rev-vdW-DF2 run on Ru(cyclo[C(CH2CH2)CHCHCHCH]) adsorbed on RuAl(110) terminated by both Al and Ru finished: shortest bond from adsorbate Ru to surface Ru = 2.40 Å, nearest surface Al distance from adsorbate Ru = 2.52 Å, nearest surface Ru distance from adsorbate C = 2.20 Å, nearest surface Ru distance from adsorbate H = 1.86 Å, d_max(C-H) within the adsorbate = 1.21 Å, maximum C-C bond length within the adsorbate = 1.51 Å